Calculations on the (10-10) Nb surface (P63/mmc) (14.1 Å thick) with HSE06 yield a density of states within about 0.2 eV of the Fermi energy of 0.705 states/eV per atom.